Relaxed structures from a DFT study of In at the Σ7 (111) twist grain boundary in fcc Cu

They can include metastable forms and reference structures, such as a clean host or a free molecule. Learned potentials proposed many of the starting structures, and made any amorphous part.

A slab (Cu273In), relaxed in r2SCAN with the first 42 atoms held:
274
Lattice="10.0342 5.7932 0 -10.0342 5.7932 0 0 0 37.83" pbc="T T F"
Cu -1.196 1.985 16.758
Cu 1.238 2.7 16.771
Cu -3.12 3.577 16.845
Cu 3.57 3.576 16.845
Cu -7.377 4.401 16.824
Cu -0.688 4.401 16.824
Cu 6.002 4.401 16.824
Cu -5.055 5.263 16.818
Cu 1.634 5.263 16.818
Cu 8.324 5.262 16.818
Cu -9.389 6.02 16.764
Cu -2.7 6.02 16.764
Cu 3.989 6.02 16.764
Cu -6.956 6.858 16.823
Cu -0.267 6.858 16.823
Cu 6.422 6.858 16.823
Cu -4.541 7.778 16.758
Cu 2.148 7.778 16.758
Cu -2.107 8.493 16.771
Cu 4.583 8.493 16.771
Cu 0.225 9.37 16.845
Cu -6.488 5.548 18.933
Cu 0.201 5.548 18.933
Cu 6.891 5.547 18.933
Cu -1.233 1.346 19.019
Cu -3.642 2.269 18.954
Cu 3.047 2.269 18.954
Cu 0.613 3.101 19.006
Cu -1.733 3.868 18.957
Cu 4.956 3.868 18.957
Cu -4.057 4.72 18.957
Cu 2.633 4.72 18.957
Cu -8.827 6.426 19.011
Cu -2.138 6.426 19.011
Cu 4.552 6.426 19.011
Cu -4.577 7.139 19.019
Cu 2.112 7.139 19.019
Cu -0.297 8.062 18.954
Cu -2.732 8.894 19.006
Cu 3.957 8.894 19.006
Cu 1.612 9.661 18.957
Cu -0.712 10.513 18.957
Cu 0.215 1.639 6.512
Cu -4.085 2.467 6.514
Cu 2.604 2.467 6.513
Cu -1.696 3.294 6.514
Cu 4.993 3.295 6.514
Cu -5.997 4.122 6.514
Cu 0.693 4.122 6.514
Cu -3.608 4.95 6.513
Cu 3.082 4.949 6.513
Cu -7.908 5.777 6.513
Cu -1.218 5.777 6.514
Cu 5.471 5.777 6.514
Cu -5.519 6.605 6.514
Cu 1.171 6.605 6.514
Cu 7.86 6.605 6.514
Cu -3.13 7.433 6.513
Cu 3.56 7.433 6.512
Cu -0.741 8.26 6.513
Cu 1.648 9.088 6.513
Cu -2.652 9.916 6.514
Cu -0.263 10.743 6.513
Cu -0.741 0.534 8.555
Cu 1.648 1.361 8.555
Cu -2.653 2.189 8.556
Cu -0.263 3.016 8.555
Cu -4.563 3.845 8.556
Cu 2.127 3.845 8.556
Cu -2.174 4.671 8.556
Cu 4.515 4.671 8.556
Cu -6.475 5.5 8.557
Cu 0.215 5.499 8.557
Cu 6.904 5.5 8.557
Cu -4.086 6.327 8.555
Cu 2.604 6.327 8.554
Cu -1.697 7.155 8.555
Cu 4.993 7.155 8.555
Cu -5.998 7.982 8.556
Cu 0.692 7.982 8.556
Cu -3.608 8.81 8.555
Cu 3.082 8.81 8.555
Cu -1.218 9.638 8.556
Cu 1.17 10.464 8.556
Cu -1.217 1.911 10.61
Cu 1.173 2.74 10.61
Cu -3.128 3.566 10.614
Cu 3.562 3.567 10.614
Cu -7.428 4.393 10.612
Cu -0.738 4.393 10.612
Cu 5.951 4.393 10.613
Cu -5.038 5.223 10.612
Cu 1.651 5.223 10.612
Cu 8.341 5.223 10.612
Cu -9.339 6.049 10.61
Cu -2.65 6.049 10.61
Cu 4.04 6.049 10.61
Cu -6.952 6.877 10.613
Cu -0.262 6.877 10.612
Cu 6.427 6.877 10.613
Cu -4.562 7.705 10.61
Cu 2.128 7.704 10.61
Cu -2.172 8.533 10.611
Cu 4.518 8.533 10.61
Cu 0.217 9.36 10.614
Cu 0.22 1.64 12.667
Cu -4.083 2.47 12.678
Cu 2.607 2.47 12.678
Cu -1.691 3.293 12.677
Cu 4.998 3.293 12.677
Cu -5.987 4.126 12.674
Cu 0.703 4.126 12.674
Cu -3.599 4.951 12.677
Cu 3.09 4.951 12.677
Cu -7.903 5.774 12.674
Cu -1.213 5.774 12.674
Cu 5.476 5.774 12.674
Cu -5.518 6.609 12.674
Cu 1.172 6.609 12.674
Cu 7.861 6.609 12.674
Cu -3.124 7.434 12.668
Cu 3.565 7.434 12.668
Cu -0.738 8.263 12.677
Cu 1.654 9.086 12.677
Cu -2.642 9.92 12.674
Cu -0.255 10.744 12.677
Cu -0.742 0.544 14.724
Cu 1.656 1.352 14.726
Cu -2.658 2.195 14.746
Cu -0.24 3.026 14.725
Cu -4.546 3.859 14.749
Cu 2.143 3.859 14.749
Cu -2.158 4.66 14.746
Cu 4.531 4.66 14.746
Cu -6.467 5.504 14.738
Cu 0.222 5.504 14.738
Cu 6.912 5.505 14.738
Cu -4.087 6.337 14.724
Cu 2.603 6.337 14.724
Cu -1.689 7.145 14.727
Cu 5 7.145 14.726
Cu -6.002 7.988 14.746
Cu 0.687 7.988 14.746
Cu -3.585 8.82 14.725
Cu 3.105 8.82 14.725
Cu -1.201 9.652 14.749
Cu 1.186 10.453 14.746
Cu -3.145 3.61 21.042
Cu 3.544 3.61 21.04
Cu -5.529 4.453 21.03
Cu 1.161 4.453 21.03
Cu -7.916 5.257 21.03
Cu -1.227 5.257 21.03
Cu 5.463 5.257 21.03
Cu -6.028 6.92 21.034
Cu 0.661 6.92 21.034
Cu 7.35 6.92 21.034
Cu 0.199 9.404 21.039
Cu -2.184 10.246 21.033
Cu -0.267 0.296 21.054
Cu 1.63 1.972 21.053
Cu -0.767 2.778 21.052
Cu -3.612 6.089 21.053
Cu 3.078 6.089 21.056
Cu -1.715 7.766 21.053
Cu 4.975 7.766 21.053
Cu -4.112 8.572 21.052
Cu 2.578 8.571 21.052
Cu 0.196 1.676 23.113
Cu -2.196 2.5 23.108
Cu -4.582 3.337 23.108
Cu 2.108 3.337 23.107
Cu -6.968 4.158 23.102
Cu -0.278 4.158 23.102
Cu 6.41 4.158 23.104
Cu -2.667 4.985 23.109
Cu 4.023 4.983 23.108
Cu -5.06 5.817 23.104
Cu 1.629 5.816 23.106
Cu 8.32 5.817 23.105
Cu -7.452 6.64 23.102
Cu -0.762 6.64 23.103
Cu 5.927 6.64 23.102
Cu -3.149 7.47 23.112
Cu 3.541 7.47 23.114
Cu -5.541 8.295 23.106
Cu 1.148 8.294 23.106
Cu -1.236 9.13 23.109
Cu 0.678 10.777 23.107
Cu -1.238 1.397 25.177
Cu -3.63 2.223 25.171
Cu 3.06 2.224 25.169
Cu 0.673 3.053 25.172
Cu -1.716 3.878 25.171
Cu 4.974 3.877 25.174
Cu -4.106 4.709 25.175
Cu 2.585 4.707 25.175
Cu -6.495 5.534 25.167
Cu 0.194 5.534 25.17
Cu 6.884 5.535 25.169
Cu -8.883 6.361 25.171
Cu -2.194 6.363 25.173
Cu 4.496 6.361 25.173
Cu -4.583 7.19 25.173
Cu 2.105 7.189 25.173
Cu -0.283 8.016 25.171
Cu -2.671 8.846 25.173
Cu 4.017 8.846 25.176
Cu 1.629 9.67 25.17
Cu -0.759 10.502 25.175
Cu -0.286 0.29 27.24
Cu 1.622 1.947 27.233
Cu -0.767 2.775 27.239
Cu -3.154 3.6 27.237
Cu 3.535 3.599 27.238
Cu -5.544 4.429 27.238
Cu 1.144 4.43 27.237
Cu -7.933 5.253 27.231
Cu -1.244 5.256 27.237
Cu 5.448 5.255 27.237
Cu -3.63 6.085 27.239
Cu 3.058 6.083 27.238
Cu -6.019 6.911 27.232
Cu 0.668 6.909 27.237
Cu 7.357 6.911 27.238
Cu -1.719 7.739 27.239
Cu 4.969 7.737 27.238
Cu -4.106 8.566 27.239
Cu 2.578 8.563 27.238
Cu 0.191 9.39 27.236
Cu -2.198 10.222 27.238
Cu 0.191 1.667 29.293
Cu -2.199 2.492 29.298
Cu -4.588 3.32 29.297
Cu 2.1 3.319 29.292
Cu -6.978 4.143 29.291
Cu -0.286 4.147 29.3
Cu 6.405 4.147 29.298
Cu -2.675 4.974 29.298
Cu 4.015 4.971 29.297
Cu -5.062 5.803 29.292
Cu 1.625 5.801 29.298
Cu 8.316 5.803 29.298
Cu -7.453 6.629 29.279
Cu -0.764 6.628 29.297
Cu 5.925 6.629 29.297
Cu -3.152 7.457 29.301
Cu 3.536 7.455 29.299
Cu -5.538 8.283 29.292
Cu 1.147 8.283 29.3
Cu -1.241 9.112 29.298
Cu 0.67 10.763 29.291
Cu -1.245 1.387 31.343
Cu -3.629 2.212 31.34
Cu 3.069 2.237 31.331
Cu -1.716 3.869 31.34
Cu 4.976 3.872 31.342
Cu -4.102 4.693 31.342
Cu 2.583 4.702 31.342
Cu -6.479 5.504 31.33
Cu 0.194 5.524 31.341
Cu 6.882 5.524 31.34
Cu -8.91 6.347 31.328
Cu -2.194 6.351 31.341
Cu 4.495 6.352 31.34
Cu 2.104 7.179 31.34
Cu -0.284 8.006 31.34
Cu -2.673 8.833 31.341
Cu 4.017 8.829 31.342
Cu -0.767 10.486 31.342
Cu 0.674 3.04 31.355
Cu -4.587 7.178 31.355
Cu 1.627 9.663 31.354
In -7.459 6.616 33.563
